tetragonal Cu₂TlTe₂ (I4/mmm), neutral thallium on the tellurium site (TlTe), 25-atom supercell, elemental reference states by rSCAN (remark: doubtful: it includes the strain energy of another functional's geometry) → E_f 1.12 eV
orthorhombic Al₃P₂As (Imm2), (010) surface, 17.6 Å slab by DFT (PBE) (remark: doubtful: it includes the strain energy of another functional's geometry) → specific surface energy 0.93 J/m2
orthorhombic W₂Si₃Ge (Amm2), (010) surface, 4.6 Å slab by DFT (PBE) (remark: doubtful) → electronic density of states near the Fermi level (within about 0.2 eV) 0.767 states/eV per atom
trigonal GeSi₃ (P3m1), (112̄0) surface, H-capped slab of thickness 7.7 Å by DFT (PBEsol) → nucleus-to-nucleus film thickness excluding hydrogen atoms 5.818 angstrom, minimum interatomic distance excluding H atoms 2.344 angstrom
rhombohedral CdHgSSe (R3m), neutral mercury vacancy defect (VHg), 28-atom supercell, elemental reference states by DFT (PBE) → E_f 2.47 eV
SiO2 (R32), (10-10) surface, 9.3 Å film by DFT (PBE) → average nearest-neighbor distance ⟨d_NN⟩ 1.621 angstrom, geometric slab thickness excluding atomic radii 10.57 angstrom, smallest interatomic separation 1.524 angstrom
trigonal MgCdTe₂ (P3m1), (112̄0) surface, 6.9 Å slab by PBE+D4 → ionization energy 5.59 eV
orthorhombic ScHf₃N (Cmcm) by DFT (PBEsol) → volume per atom 17.9 Å³/atom
cubic Al₄AsP₃ (P4̄3m) by DFT (PBE) → hole conductivity effective mass (directional harmonic mean) 0.313 m_e, Hill-averaged shear modulus G_H 44.99 GPa, E_VRH 113.4 GPa, ω_max(Γ) of the simulation cell 415.5 cm-1, excess enthalpy over a mechanical mixture of F4̄3m AlP and F4̄3m AlAs 6.092 meV/atom, isotropic Poisson ratio (VRH) 0.260
orthorhombic Li₂GaAlO₄ (C222₁) by HSE06 hybrid DFT → calculated largest gap near E_F 5.776 eV, calculated energy gap between occupied and unoccupied states 5.776 eV
defect chalcopyrite ZnGa2Te4 (I-4), Pb substituting for Ga (site 1 of 2), 1 in 10 by PBEsol+D3 (remark: doubtful: it includes the strain energy of another functional's geometry) → energy of substitution 1.23 eV
monoclinic silver tetrachloroaluminate (AgAlCl₄) (C2/m), 2D form, 2 layers thick by HSE06@PBE → CBM depth below vacuum 3.02 eV